DFT results

an SnS-type monolayer of SnGeSe2 (Ge and Se above, Sn and Se below) (in a form with no polar shift, on the polar form's lattice) was studied in DFT (PBEsol) (remark: not checked against measurements), where its energy relative to the polar form equals 53.96 meV per 4-atom cell. single-layer SnS-type Ge₂SSe with upper Ge/S and lower Ge/Se atoms (in a form that is relaxed from a start with the two planes slid opposite ways, and the metals close together between the chalcogens, on the polar form's lattice) was studied in DFT (PBEsol) (remark: not checked against measurements), where its energy relative to the polar form equals 68.74 meV per 4-atom cell. the SnS-type SnSe monolayer (at +2% biaxial strain, in a form that is relaxed from a start with the two planes slid opposite ways, and the metals close together between the chalcogens, on the polar form's lattice) was studied in DFT (LDA) (remark: not checked against measurements), where its energy relative to the polar form equals 329.31 meV per 4-atom cell. Within DFT (PBEsol), single-layer SnS-type Si₂SSe with upper Si/S and lower Si/Se atoms (in a form that is relaxed from a start with the two planes slid opposite ways, and the metals close together between the chalcogens, on the polar form's lattice) (remark: not checked against measurements; the gap closes away from the polar form, so it's sensitive to the k-mesh; the gap closes, so it's sensitive to the k-mesh) is found to have an energy relative to the polar form of -922.87 meV per 4-atom cell. Within DFT (LDA), an SnS-type monolayer of Si2STe (Si and S above, Si and Te below) (in a form that is relaxed from a start with the two planes slid opposite ways, and the metals close together between the chalcogens, on the polar form's lattice) (remark: not checked against measurements; the gap closes away from the polar form, so it's sensitive to the k-mesh; the gap closes, so it's sensitive to the k-mesh) is found to have an energy relative to the polar form of -757.17 meV per 4-atom cell.